crystal & space group & case & functional & remark & result \\
\hline
cubic ZrTa$_2$ & #227 & - & r²SCAN+SOC & - & average DOS within approximately ±0.4 eV of the Fermi level 1.715 states/eV per atom \\
BaMg2PtAu & I4mm & neutral Pt-on-Au antisite, 25-atom cell & mBEEF & - & average DOS within approximately ±0.4 eV of the Fermi level 0.391 states/eV per atom \\
orthorhombic ordered Si$_{0.5}$Ge$_{0.125}$Sn$_{0.375}$ & #25 & neutral germanium monovacancy (V$_{\mathrm{Ge}}$), simulation box of 32 atoms & HSE06 & - & average DOS within approximately ±0.4 eV of the Fermi level 0.167 states/eV per atom \\
Nb5Te4 & I4/m & - & r²SCAN+D3(BJ)-ATM & - & average DOS within approximately ±0.4 eV of the Fermi level 0.576 states/eV per atom \\
trigonal Zr$_2$Ge & #157 & neutral germanium monovacancy (V$_{\mathrm{Ge}}$) (site 1 of 2), simulation box of 27 atoms & AM05 & - & average DOS within approximately ±0.4 eV of the Fermi level 0.891 states/eV per atom \\
tetragonal La$_2$Au$_3$ZnGa$_4$ & #115 & neutral gallium monovacancy (V$_{\mathrm{Ga}}$) (site 3 of 3), simulation box of 30 atoms & HISS & - & average DOS within approximately ±0.4 eV of the Fermi level 0.396 states/eV per atom \\
tetragonal Hf$_4$CuZn$_3$ & #123 & neutral hafnium monovacancy (V$_{\mathrm{Hf}}$) (14-fold site), simulation box of 32 atoms & vdW-DF3-opt1 & - & average DOS within approximately ±0.4 eV of the Fermi level 0.767 states/eV per atom \\
tetragonal ScRhCuSi$_2$ & #119 & - & HSE06 & - & average DOS within approximately ±0.4 eV of the Fermi level 0.452 states/eV per atom \\
monoclinic Cu$_4$Au$_4$In & #8 & - & BLYP & - & average DOS within approximately ±0.4 eV of the Fermi level 0.279 states/eV per atom \\
TiTe2 & P63mc & neutral H interstitial, 24-atom cell & rVV10 & - & average DOS within approximately ±0.4 eV of the Fermi level 0.562 states/eV per atom \\
ZrTiSe2Te2 & P3m1 & S substituting for Te (next to 3 Ti), 1 in 8 & vdW-DF-cx & - & average DOS within approximately ±0.4 eV of the Fermi level 0.395 states/eV per atom \\
monoclinic Ba$_2$AlTe$_4$ & #11 & - & LDA & doubtful: the k-points may have missed a band edge, or a crossing of bands & average DOS within approximately ±0.4 eV of the Fermi level 0.057 states/eV per atom \\
rhombohedral Ta$_3$V$_3$Rh$_2$ & #155 & - & N12 & doubtful: the average over energy may be far from the value at the Fermi level itself, and can even change the other way & average DOS within approximately ±0.4 eV of the Fermi level 0.954 states/eV per atom \\
trigonal W$_2$MoSiC$_4$ & #156 & neutral carbon monovacancy (V$_{\mathrm{C}}$) (next to 3 Mo and 1 W), simulation box of 32 atoms & r²SCAN & - & average DOS within approximately ±0.4 eV of the Fermi level 0.475 states/eV per atom \\
zeta phase FeZn$_{13}$ & - & gallium substitutional on zinc (Ga$_{\mathrm{Zn}}$) (site 1 of 5), dopant: Ga, 3.85% & r²SCAN+rVV10 & - & average DOS within approximately ±0.4 eV of the Fermi level 0.276 states/eV per atom \\
hexagonal Ti$_2$AlO & #194 & - & WC & - & average DOS within approximately ±0.4 eV of the Fermi level 0.604 states/eV per atom \\
orthorhombic Mn$_2$Fe$_2$PtNi & #38 & - & r²SCAN & doubtful: it relaxed to a cell whose proportions differ from the given one's by over 8% & average DOS within approximately ±0.4 eV of the Fermi level 0.683 states/eV per atom; DOS spin polarization near E$_F$ -54.01 %; largest on-site spin moment 3.793 Bohr magnetons \\
HfB2 & P-3m1 & Al substituting for B, 1 in 36 & rev-vdW-DF2 & - & average DOS within approximately ±0.4 eV of the Fermi level 0.098 states/eV per atom \\
rhombohedral Nb$_3$Ru$_4$In & #166 & vanadium substitutional on niobium (8-fold site), 1 of 12 replaced & r²SCAN & - & average DOS within approximately ±0.4 eV of the Fermi level 0.824 states/eV per atom; DOS spin polarization near E$_F$ 21.91 %; net spin magnetisation per cell 4.286 Bohr magnetons; largest on-site spin moment 1.704 Bohr magnetons \\
cubic Mo$_3$Ir & #223 & tantalum substitutional on molybdenum (Ta$_{\mathrm{Mo}}$), dopant: Ta, 16.7% & PBEsol & - & average DOS within approximately ±0.4 eV of the Fermi level 1.042 states/eV per atom \\
monoclinic Mg$_4$LaZn$_8$ & #12 & lithium substitutional on magnesium (Li$_{\mathrm{Mg}}$), 1 of 8 replaced & vdW-DF & - & average DOS within approximately ±0.4 eV of the Fermi level 0.311 states/eV per atom \\
TaWV2S8 & P3m1 & - & MVS & - & average DOS within approximately ±0.4 eV of the Fermi level 0.273 states/eV per atom; DOS spin polarization near E$_F$ -37.21 %; largest on-site spin moment 0.949 Bohr magnetons \\
monoclinic HfZr$_4$TiN$_6$ & #6 & neutral zirconium monovacancy (V$_{\mathrm{Zr}}$) (site 4 of 4), simulation box of 24 atoms & PBEsol & - & average DOS within approximately ±0.4 eV of the Fermi level 0.301 states/eV per atom \\
monoclinic Pt$_4$Ni$_4$Ge$_5$Si$_3$ & #8 & iron substitutional on nickel (Fe$_{\mathrm{Ni}}$) (next to 3 Ge and 3 Si), 1 of 8 replaced & r²SCAN-L & - & average DOS within approximately ±0.4 eV of the Fermi level 0.323 states/eV per atom \\
triclinic GaAl$_6$P$_3$As$_4$ & #2 & neutral phosphorus-on-arsenic antisite defect (P$_{\mathrm{As}}$) (next to 5 Al and 1 Ga), simulation box of 28 atoms & PBEsol & - & average DOS within approximately ±0.4 eV of the Fermi level 0.360 states/eV per atom \\
tetragonal La$_2$MnAuN & #123 & - & optB88-vdW & - & average DOS within approximately ±0.4 eV of the Fermi level 1.008 states/eV per atom; DOS spin polarization near E$_F$ -23.00 %; largest on-site spin moment 2.848 Bohr magnetons \\
orthorhombic Fe$_2$Pd$_3$Ni$_3$ & #47 & - & PBEsol & - & average DOS within approximately ±0.4 eV of the Fermi level 0.919 states/eV per atom; DOS spin polarization near E$_F$ -60.35 %; largest on-site spin moment 3.120 Bohr magnetons \\
cubic RuPdP & #216 & gold substitutional on palladium (Au$_{\mathrm{Pd}}$), 1 of 8 replaced & WC & - & average DOS within approximately ±0.4 eV of the Fermi level 0.419 states/eV per atom \\
hexagonal Ta$_4$Cr$_3$ & #191 & - & SCAN & - & average DOS within approximately ±0.4 eV of the Fermi level 0.817 states/eV per atom \\
tetragonal Zr$_2$NbRh & #123 & nickel substitutional on rhodium (Ni$_{\mathrm{Rh}}$), 1 of 8 replaced & r²SCAN & - & average DOS within approximately ±0.4 eV of the Fermi level 0.935 states/eV per atom \\
tetragonal CaCu$_6$Si$_2$ & #123 & antimony substitutional on silicon (Sb$_{\mathrm{Si}}$), 1 of 8 replaced & rev-vdW-DF2 & - & average DOS within approximately ±0.4 eV of the Fermi level 0.288 states/eV per atom \\
cubic W$_3$Ag & #221 & neutral silver-on-tungsten antisite defect (Ag$_{\mathrm{W}}$), simulation box of 32 atoms & OFR2 & - & average DOS within approximately ±0.4 eV of the Fermi level 0.594 states/eV per atom \\